formula & system & theory & remark & result \\
\hline
clean Co(0001) & MoCl5 adsorbed, 0.84 nm² periodic slab model & transition-state theory on rev-vdW-DF2//r2SCAN+rVV10 & this method missed its lab check on desorption; the adsorbed molecule has a nearly broken bond & activation energy for molecular desorption from the Arrhenius equation at 250 °C 3.83 eV; base-10 logarithm of the rate constant for desorption of the intact molecule in s⁻¹ at 150 °C -28.2; base-10 logarithm of the rate constant for desorption of the intact molecule in s⁻¹ at 250 °C -19.4; base-10 logarithm of the rate constant for desorption of the intact molecule in s⁻¹ at 350 °C -13.5; base-10 logarithm of the rate constant for desorption of the intact molecule in s⁻¹ at 450 °C -9.3 \\
amorphous SiO2 with 4.1 OH per nm² & HfCl4 adsorbed on a full inhibitor layer of acetic acid (bound by AcOH + OH* → C2H3O2* + H2O; 3.4 per nm²), less one molecule per cell,, 1.45 nm² cell & transition-state theory on HSE06-D3(BJ)//r2SCAN+rVV10 & not checked against measurements; one patch of a glass that a learned potential made; the slab has a lower form; with estimated vibrations & activation energy for molecular desorption from the Arrhenius equation at 250 °C 1.24 eV; base-10 logarithm of the rate constant for desorption of the intact molecule in s⁻¹ at 150 °C 3.0; base-10 logarithm of the rate constant for desorption of the intact molecule in s⁻¹ at 250 °C 5.8; base-10 logarithm of the rate constant for desorption of the intact molecule in s⁻¹ at 350 °C 7.7 \\
amorphous TiO2 with 4.1 OH per nm² & tetrakis(tert-butoxo)hafnium adsorbed, 1.46 nm² cell & transition-state theory on ωB97M-V//r2SCAN+rVV10 & not checked against measurements; crowded by its periodic images; one patch of a glass that a learned potential made & activation energy for molecular desorption from the Arrhenius equation at 250 °C 2.46 eV; base-10 logarithm of the rate constant for desorption of the intact molecule in s⁻¹ at 150 °C -7.4; base-10 logarithm of the rate constant for desorption of the intact molecule in s⁻¹ at 250 °C -1.8; base-10 logarithm of the rate constant for desorption of the intact molecule in s⁻¹ at 350 °C 2.0; base-10 logarithm of the rate constant for desorption of the intact molecule in s⁻¹ at 450 °C 4.7 \\
amorphous Si3N4 with 4.3 NH2 and 4.3 NH per nm² & HfCl4 adsorbed on a full inhibitor layer of 1,2-ethanedithiol (bound by ethanedithiol + NH2* → C2H5S2* + NH3; 3.4 per nm²), less one molecule per cell,, 1.16 nm² cell & transition-state theory on r2SCAN+rVV10 & not checked against measurements; one patch of a glass that a learned potential made; the reference layer relaxed to a lower form; the slab has a lower form; with estimated vibrations & activation energy for molecular desorption from the Arrhenius equation at 250 °C 1.16 eV; log10 of the desorption prefactor of the molecularly adsorbed species in s⁻¹ at 250 °C 17.4; base-10 logarithm of the rate constant for desorption of the intact molecule in s⁻¹ at 150 °C 3.5; base-10 logarithm of the rate constant for desorption of the intact molecule in s⁻¹ at 250 °C 6.2; base-10 logarithm of the rate constant for desorption of the intact molecule in s⁻¹ at 350 °C 8.0 \\
(0001) surface of wurtzite CoO bearing 5.7 bridging OH groups per square nanometre, representing cobalt native oxide & MoF6 adsorbed, 1.40 nm² periodic slab model & transition-state theory on optB88-vdW//r2SCAN+rVV10 & not checked against measurements; includes a rearrangement of the surface; this method nearly closes the oxide's gap & activation energy for molecular desorption from the Arrhenius equation at 250 °C 2.76 eV; base-10 logarithm of the rate constant for desorption of the intact molecule in s⁻¹ at 150 °C -15.7; base-10 logarithm of the rate constant for desorption of the intact molecule in s⁻¹ at 250 °C -9.4; base-10 logarithm of the rate constant for desorption of the intact molecule in s⁻¹ at 350 °C -5.1; base-10 logarithm of the rate constant for desorption of the intact molecule in s⁻¹ at 450 °C -2.1 \\
clean TiN(100) & pinacolborane adsorbed, 1.16 nm² periodic slab model & transition-state theory on rev-vdW-DF2//r2SCAN+rVV10 & not checked against measurements & activation energy for molecular desorption from the Arrhenius equation at 250 °C 1.38 eV; base-10 logarithm of the rate constant for desorption of the intact molecule in s⁻¹ at 150 °C 1.9; base-10 logarithm of the rate constant for desorption of the intact molecule in s⁻¹ at 250 °C 5.1; base-10 logarithm of the rate constant for desorption of the intact molecule in s⁻¹ at 350 °C 7.2; base-10 logarithm of the rate constant for desorption of the intact molecule in s⁻¹ at 450 °C 8.7 \\
amorphous Al$_{2}$O$_{3}$ with 7.2 OH/nm² & MoO2Cl2 adsorbed on a full inhibitor layer of iodoethane (bound by EtI + H* → C2H5* + HI; 4.5 per nm²), less one molecule per cell,, 1.11 nm² periodic slab model & transition-state theory on r2SCAN+rVV10 & not checked against measurements; one patch of a glass that a learned potential made; the slab has a lower form; with estimated vibrations & activation energy for molecular desorption from the Arrhenius equation at 400 °C 1.16 eV; log10 of the desorption prefactor of the molecularly adsorbed species in s⁻¹ at 400 °C 17.8; base-10 logarithm of the rate constant for desorption of the intact molecule in s⁻¹ at 250 °C 6.6; base-10 logarithm of the rate constant for desorption of the intact molecule in s⁻¹ at 400 °C 9.1; base-10 logarithm of the rate constant for desorption of the intact molecule in s⁻¹ at 550 °C 10.7 \\
bare W(110) & tetrakis(dimethylamido)zirconium adsorbed, 1.13 nm² cell & transition-state theory on optB88-vdW//r2SCAN+rVV10 & not checked against measurements & activation energy for molecular desorption from the Arrhenius equation at 250 °C 3.49 eV; base-10 logarithm of the rate constant for desorption of the intact molecule in s⁻¹ at 150 °C -17.4; base-10 logarithm of the rate constant for desorption of the intact molecule in s⁻¹ at 250 °C -9.4; base-10 logarithm of the rate constant for desorption of the intact molecule in s⁻¹ at 350 °C -4.1; base-10 logarithm of the rate constant for desorption of the intact molecule in s⁻¹ at 450 °C -0.2 \\
clean (001) surface of C54-TiSi$_{2}$ & 3-hexyne adsorbed, 1.57 nm² periodic slab model & transition-state theory on optB88-vdW//r2SCAN+rVV10 & not checked against measurements; the adsorbed molecule has a nearly broken bond; the slab has a lower form & activation energy for molecular desorption from the Arrhenius equation at 250 °C 2.71 eV; base-10 logarithm of the rate constant for desorption of the intact molecule in s⁻¹ at 150 °C -12.3; base-10 logarithm of the rate constant for desorption of the intact molecule in s⁻¹ at 250 °C -6.1; base-10 logarithm of the rate constant for desorption of the intact molecule in s⁻¹ at 350 °C -2.0; base-10 logarithm of the rate constant for desorption of the intact molecule in s⁻¹ at 450 °C 1.0 \\
aminated monoclinic HfO2(001), with 3.8 bridging NH2 and 3.8 bridging OH per nm² & aniline adsorbed, 1.06 nm² cell & transition-state theory on r2SCAN+rVV10 & not checked against measurements; the slab has a lower form & activation energy for molecular desorption from the Arrhenius equation at 250 °C 0.89 eV; log10 of the desorption prefactor of the molecularly adsorbed species in s⁻¹ at 250 °C 17.8; base-10 logarithm of the rate constant for desorption of the intact molecule in s⁻¹ at 150 °C 7.1; base-10 logarithm of the rate constant for desorption of the intact molecule in s⁻¹ at 250 °C 9.2; base-10 logarithm of the rate constant for desorption of the intact molecule in s⁻¹ at 350 °C 10.6; base-10 logarithm of the rate constant for desorption of the intact molecule in s⁻¹ at 450 °C 11.5 \\
clean Mo(110) & bis(tert-butylimido)bis(dimethylamido)molybdenum adsorbed on a full inhibitor layer of trimethoxy(propyl)silane (bound by Si(nPr)(OMe)3 → SiC5H13O2* + CH2O* + ½ H2; 2.0 per nm²), less one molecule per cell,, 1.54 nm² periodic slab model & transition-state theory on rev-vdW-DF2//r2SCAN+rVV10 & not checked against measurements; it binds more strongly between the inhibitors; rates may be too high at low temperature; with estimated vibrations & activation energy for molecular desorption from the Arrhenius equation at 250 °C 0.94 eV; base-10 logarithm of the rate constant for desorption of the intact molecule in s⁻¹ at 150 °C 8.5; base-10 logarithm of the rate constant for desorption of the intact molecule in s⁻¹ at 250 °C 10.7; base-10 logarithm of the rate constant for desorption of the intact molecule in s⁻¹ at 350 °C 12.1 \\
hydroxylated m-ZrO$_{2}$($\bar{1}$11) with 4.5 bridging OH/nm² & bis(ethylcyclopentadienyl)ruthenium adsorbed on a full inhibitor layer of (dimethylamino)trimethylsilane (bound by SiMe3(NMe2) + H* → SiC3H9* + C2H7N; 3.0 per nm²), less one molecule per cell,, 1.33 nm² periodic slab model & transition-state theory on r2SCAN+rVV10 & not checked against measurements; with estimated vibrations & activation energy for molecular desorption from the Arrhenius equation at 250 °C 0.94 eV; log10 of the desorption prefactor of the molecularly adsorbed species in s⁻¹ at 250 °C 18.2; base-10 logarithm of the rate constant for desorption of the intact molecule in s⁻¹ at 150 °C 7.1; base-10 logarithm of the rate constant for desorption of the intact molecule in s⁻¹ at 250 °C 9.2; base-10 logarithm of the rate constant for desorption of the intact molecule in s⁻¹ at 350 °C 10.7 \\
bare Ru(0001) & (1-ethyl-1,4-cyclohexadiene)(ethylbenzene)ruthenium adsorbed on a full inhibitor layer of ethanol (bound by EtOH → C2H5O* + ½ H2; 5.7 per nm²), 1.57 nm² cell & transition-state theory on r2SCAN+rVV10 & not checked against measurements; with estimated vibrations & activation energy for molecular desorption from the Arrhenius equation at 250 °C 0.65 eV; log10 of the desorption prefactor of the molecularly adsorbed species in s⁻¹ at 250 °C 19.1; base-10 logarithm of the rate constant for desorption of the intact molecule in s⁻¹ at 150 °C 11.4; base-10 logarithm of the rate constant for desorption of the intact molecule in s⁻¹ at 250 °C 12.9 \\
clean Cu(111) & Hf(NO3)4 adsorbed on a full inhibitor layer of butanethiol (bound by BuSH → C4H9S* + ½ H2; 6.1 per nm²), less one molecule per cell,, 1.48 nm² periodic slab model & transition-state theory on r2SCAN+rVV10 & not checked against measurements; the adsorbed precursor is ionized, so this holds only at about one per cell; with estimated vibrations & activation energy for molecular desorption from the Arrhenius equation at 250 °C 0.86 eV; log10 of the desorption prefactor of the molecularly adsorbed species in s⁻¹ at 250 °C 17.7; base-10 logarithm of the rate constant for desorption of the intact molecule in s⁻¹ at 150 °C 7.4; base-10 logarithm of the rate constant for desorption of the intact molecule in s⁻¹ at 250 °C 9.3; base-10 logarithm of the rate constant for desorption of the intact molecule in s⁻¹ at 350 °C 10.7 \\